Task: estimate the HSE06 result for Cd2Zn4S5Se in R3m (remark: without LO-TO splitting).
Answer: highest zone-center phonon frequency 340 cm⁻¹

Q: What does PET-OMat-S (machine-learned potential) give for Ti₂WIn in P4/mmm (remark: without LO-TO splitting)?
A: The highest zone-center phonon frequency is 282 cm⁻¹.

Q: What does PBE0 give for Cs₂ThBr₅I in I4mm (under uniaxial strain of +0.8% in the [100] direction) (remark: without LO-TO splitting)?
A: The highest zone-center phonon frequency is 186 cm⁻¹.

Task: estimate the PET-OMAD-S (machine-learned potential) result for Ru₂CuAl₃ in Cmmm (constrained to the Ru₂AuAl₃ lattice) (remark: without LO-TO splitting).
Answer: highest zone-center phonon frequency 355 cm⁻¹